Simulation summary

Calculations on Sc$_{2}$Ba$_{3}$O$_{5}$S [No. 123] (T/K = 600) with r²SCAN yield a median phonon MFP for thermal transport of 2.3 nm, a thermal-conductivity-weighted median phonon group velocity of 2.6 km s⁻¹ and a median phonon lifetime (heat-carrying modes) of 1.6 ps. Calculations on ZnSrOSe [No. 186] (T/K = 300) with r²SCAN yield a median phonon MFP for thermal transport of 18 nm, a thermal-conductivity-weighted median phonon group velocity of 2.1 km s⁻¹ and a median phonon lifetime (heat-carrying modes) of 8.8 ps. Calculations on Mn$_{4}$SiO$_{7}$ [No. 173] (T/K = 300) with r2SCAN+U yield a median phonon MFP for thermal transport of 23 nm, a thermal-conductivity-weighted median phonon group velocity of 3.3 km s⁻¹ and a median phonon lifetime (heat-carrying modes) of 5.5 ps. With r2SCAN+rVV10, we obtain for ZnPSeS$_{2}$ [No. 12] (T/K = 300) a median phonon MFP for thermal transport of 25 nm, a thermal-conductivity-weighted median phonon group velocity of 2.5 km s⁻¹ and a median phonon lifetime (heat-carrying modes) of 8.8 ps. Calculations on Mn$_{2}$MgO$_{4}$ [No. 141] (T/K = 600) with r2SCAN+U yield a median phonon MFP for thermal transport of 42 nm, a thermal-conductivity-weighted median phonon group velocity of 3.8 km s⁻¹ and a median phonon lifetime (heat-carrying modes) of 8.1 ps. Calculations on BiYO$_{3}$ [No. 62] (T/K = 600) with r²SCAN yield a median phonon MFP for thermal transport of 15 nm, a thermal-conductivity-weighted median phonon group velocity of 2.2 km s⁻¹ and a median phonon lifetime (heat-carrying modes) of 7.0 ps. With r²SCAN, we obtain for stranskiite (CuZn$_{2}$As$_{2}$O$_{8}$) (T/K = 600) a median phonon MFP for thermal transport of 15 nm, a thermal-conductivity-weighted median phonon group velocity of 2.7 km s⁻¹ and a median phonon lifetime (heat-carrying modes) of 4.8 ps. Calculations on vacancy-ordered double perovskite PtCs$_{2}$I$_{6}$ (T/K = 300) with r2SCAN+rVV10 yield a median phonon MFP for thermal transport of 8.6 nm, a thermal-conductivity-weighted median phonon group velocity of 1.2 km s⁻¹ and a median phonon lifetime (heat-carrying modes) of 5.2 ps. Calculations on scheelite-type ZnCaF$_{4}$ (T/K = 300) with r²SCAN yield a median phonon MFP for thermal transport of 3.7 nm, a thermal-conductivity-weighted median phonon group velocity of 2.5 km s⁻¹ and a median phonon lifetime (heat-carrying modes) of 1.3 ps. With r2SCAN+rVV10, we obtain for VCsS$_{2}$ [No. 15] (T/K = 600) a median phonon MFP for thermal transport of 4.2 nm, a thermal-conductivity-weighted median phonon group velocity of 2.1 km s⁻¹ and a median phonon lifetime (heat-carrying modes) of 1.6 ps. Calculations on tetragonal CuMgO2 [I41/amd] (300 K) with r²SCAN yield a median phonon MFP for thermal transport of 130 nm, a thermal-conductivity-weighted median phonon group velocity of 4.0 km s⁻¹ and a median phonon lifetime (heat-carrying modes) of 25 ps. Calculations on SnZn$_{2}$O$_{4}$ [No. 65] (T/K = 600) with r²SCAN yield a median phonon MFP for thermal transport of 21 nm, a thermal-conductivity-weighted median phonon group velocity of 3.2 km s⁻¹ and a median phonon lifetime (heat-carrying modes) of 6.5 ps. Calculations on Gd$_{2}$Si$_{2}$O$_{7}$ [No. 12] (T/K = 300) with r²SCAN yield a median phonon MFP for thermal transport of 36 nm, a thermal-conductivity-weighted median phonon group velocity of 3.1 km s⁻¹ and a median phonon lifetime (heat-carrying modes) of 9.4 ps. Calculations on MgF2 [I41/amd] (at 600 K) with r²SCAN yield a median phonon MFP for thermal transport of 6.3 nm, a thermal-conductivity-weighted median phonon group velocity of 3.3 km s⁻¹ and a median phonon lifetime (heat-carrying modes) of 1.8 ps. Calculations on RuFeO$_{4}$ [No. 14] (T/K = 600) with r2SCAN+U yield a median phonon MFP for thermal transport of 24 nm, a thermal-conductivity-weighted median phonon group velocity of 3.9 km s⁻¹ and a median phonon lifetime (heat-carrying modes) of 5.2 ps. With r2SCAN+U, we obtain for MoCrF$_{6}$ [No. 148] (T/K = 300) a median phonon MFP for thermal transport of 36 nm, a thermal-conductivity-weighted median phonon group velocity of 3.5 km s⁻¹ and a median phonon lifetime (heat-carrying modes) of 9.6 ps. With r²SCAN, we obtain for matlockite-type SmOCl (T/K = 300) a median phonon MFP for thermal transport of 11 nm, a thermal-conductivity-weighted median phonon group velocity of 2.6 km s⁻¹ and a median phonon lifetime (heat-carrying modes) of 4.8 ps. Calculations on Ga2Te3 [Imm2] (at 300 K) with r2SCAN+rVV10 yield a median phonon MFP for thermal transport of 27 nm, a thermal-conductivity-weighted median phonon group velocity of 1.5 km s⁻¹ and a median phonon lifetime (heat-carrying modes) of 18 ps. With r²SCAN, we obtain for CsBe$_{4}$B$_{3}$O$_{9}$ [No. 62] (T/K = 300) a median phonon MFP for thermal transport of 9.6 nm, a thermal-conductivity-weighted median phonon group velocity of 2.4 km s⁻¹ and a median phonon lifetime (heat-carrying modes) of 3.4 ps. With r²SCAN, we obtain for Pd$_{2}$La$_{2}$AsPO$_{2}$ [No. 99] (T/K = 300) a median phonon MFP for thermal transport of 14 nm, a thermal-conductivity-weighted median phonon group velocity of 2.2 km s⁻¹ and a median phonon lifetime (heat-carrying modes) of 8.0 ps. With r2SCAN+rVV10, we obtain for Bi$_{2}$Sr$_{2}$Te$_{5}$ [No. 164] (T/K = 600) a median phonon MFP for thermal transport of 10 nm, a thermal-conductivity-weighted median phonon group velocity of 1.3 km s⁻¹ and a median phonon lifetime (heat-carrying modes) of 6.8 ps. Calculations on HfCu$_{4}$Te$_{4}$ [No. 121] (T/K = 300) with r2SCAN+rVV10 yield a median phonon MFP for thermal transport of 79 nm, a thermal-conductivity-weighted median phonon group velocity of 1.8 km s⁻¹ and a median phonon lifetime (heat-carrying modes) of 37 ps. With r2SCAN+U, we obtain for MnNa$_{6}$O$_{4}$ [No. 186] (T/K = 300) a median phonon MFP for thermal transport of 19 nm, a thermal-conductivity-weighted median phonon group velocity of 2.8 km s⁻¹ and a median phonon lifetime (heat-carrying modes) of 5.0 ps. With r²SCAN, we obtain for PbAs$_{2}$O$_{6}$ [No. 162] (T/K = 600) a median phonon MFP for thermal transport of 5.5 nm, a thermal-conductivity-weighted median phonon group velocity of 3.0 km s⁻¹ and a median phonon lifetime (heat-carrying modes) of 1.3 ps.